Simulation summary

| compound | case | theory | remark | result |
|---|---|---|---|---|
| amorphous SiO₂ surface bearing 4.1 OH groups per nm² | reaction O-H* + WF6 → O-WF5* + HF at a full inhibitor layer of acetic acid (bound by AcOH + OH* → C2H3O2* + H2O; 3.4 per nm²), cell footprint 1.45 nm², gas pressure set to 10 Pa | transition-state theory on optB88-vdW//r²SCAN+rVV10 | not checked against measurements; one patch of a glass that a learned potential made; the slab has a lower form; with estimated vibrations | log10 of the net rate per site in s⁻¹ at 250 °C, ignoring competing reactions -14.6; log10 of the net rate per site in s⁻¹ at 400 °C, ignoring competing reactions -11.6; log10 of the net rate per site in s⁻¹ at 550 °C, ignoring competing reactions -9.7 |
| InGaZnO₄ in the amorphous phase | Zn atom (bonded to 4 O; 3.60 Å from the defect) at an O vacancy holding one H (charge -1; as H on metal; the missing O was bonded to 2 Ga and 1 Zn; nearest metals Zn at 1.6 Å, Ga at 1.8 Å, Ga at 1.9 Å, Zn at 3.2 Å and In at 3.3 Å) | DFT (r2SCAN) | not checked against measurements; a learned potential made the glass; it may ionize in a larger cell; metals trap two of the electrons, and in HSE06 such forms are almost never as stable as charge +1; without the cell's charged background, about 0.2 eV higher per unit of positive charge; with the core hole its sign may differ | Zn 1s XPS binding energy shift (initial-state approximation) referenced to the mean of all Zn sites in the defect-free film 0.06 eV; defect-induced initial-state shift in the Zn 1s binding energy of the same atom 0.13 eV |